First-principles data

Within ωB97M(2)//PBE0-D3(BJ), the gas-phase reaction Mo(EtCp)2H2 + H2 → Mo(EtCp)H3 + EtCpH (remark: not checked against measurements; the saddle lies below the separated products; the products need a change of spin; oxidative addition wasn't searched) is found to have a Δ‡H (one step, 298 K, from separated reactants) of 296.9 kJ/mol.